Calculated properties

With r2SCAN meta-GGA, we obtain for Zr6IrAu (space group I4/mmm) a principal component of the electric field gradient at the iridium site of -16.8 ×10²¹ V/m², a η of the EFG at Ir of 0.00, a magnitude of e²qQ/h at the Ir site of 332 MHz, a highest zero-field quadrupole resonance frequency of the Ir nuclei of 166 MHz, a principal component of the electric field gradient at the gold site of -21.2 ×10²¹ V/m² and a η of the EFG at Au of 0.00.
Calculations on AgRb2S4V (space group Fddd) with r²SCAN + SOC yield a Seebeck coefficient Sb of the undoped material at 900 K of 256 μV/K.
Calculations on Ag2Se4SiSr (space group I222) with r²SCAN+rVV10 yield a one-dimensional r.m.s. amplitude of vibration of silver atoms at 0 K of 0.054 Å, a one-dimensional r.m.s. amplitude of vibration of strontium atoms at 0 K of 0.051 Å, a one-dimensional r.m.s. amplitude of vibration of silicon atoms at 0 K of 0.049 Å and a one-dimensional r.m.s. amplitude of vibration of selenium atoms at 0 K of 0.046 Å.
With r2SCAN meta-GGA, we obtain for IrK3O4 (space group I4/mmm) a calculated band gap in the presence of spin-orbit coupling of 0.28 eV.
With r2SCAN meta-GGA, we obtain for Au2Mg5Y (space group Immm) a principal component of the electric field gradient at the gold site of 14.5 ×10²¹ V/m², a η of the EFG at Au of 0.08, a magnitude of e²qQ/h at the Au site of 192 MHz and a highest zero-field quadrupole resonance frequency of the Au nuclei of 96.2 MHz.
Calculations on Mn2NiPt8 (space group C2/m) with r²SCAN + SOC yield a Mn orbital moment for magnetization along [0.15 0 1] of 0.041 μ_B, a Ni orbital moment for magnetization along [0.15 0 1] of 0.027 μ_B, a Mn orbital moment for magnetization along the b axis of 0.045 μ_B and a Ni orbital moment for magnetization along the b axis of 0.036 μ_B.
Calculations on BaIrGa3 (space group Imma) with r2SCAN meta-GGA yield a principal component of the electric field gradient at the iridium site of -10.9 ×10²¹ V/m² and a η of the EFG at Ir of 0.55.
With r²SCAN with HSE06 band edges, we obtain for a F dopant on an O site (F_O) in aragonite CCaO3 (site 4c at 0.1 0.25 0.58, in the growth that favours it most) (remark: further charges may be stable) an energy of formation for net charge +1 with the electron chemical potential at the VBM of -0.97 eV.
With r²SCAN+rVV10 with HSE06 band edges, we obtain for AlAs(100)/ZnSnAs2(100), coincidence cell 3 (remark: not checked against measurements) a valence-band offset (AlAs minus ZnSnAs2) of -0.75 eV and a conduction-band offset (AlAs minus ZnSnAs2) of 0.59 eV.
With r2SCAN meta-GGA, we obtain for the 197Au Mössbauer spectrum of Pd5Pt4Au (space group P4/mmm) a gold quadrupole splitting Δ of 0.19 mm/s, a principal component of the electric field gradient at the gold site of 1.78 ×10²¹ V/m² and a η of the EFG at Au of 0.00.
Calculations on an O dopant on a N site (O_N) in N6Sc5Y (space group C2/m) (site 4i at 0.26 0 0.74, in the growth that favours it most) with r²SCAN with HSE06 band edges (remark: further charges may be stable; Its formation energy is below zero at every Fermi level, so either the crystal takes up this defect in bulk, or a competing phase that would limit it isn't listed) yield an energy of formation for net charge 0 with the electron chemical potential at the VBM of -0.43 eV.
Calculations on the 193Ir nuclear gamma resonance (NGR) spectrum of Al8Ir2Pd (space group Immm) with r2SCAN meta-GGA yield an iridium quadrupole splitting Δ of 1.68 mm/s, a principal component of the electric field gradient at the iridium site of 10.9 ×10²¹ V/m² and a η of the EFG at Ir of 0.04.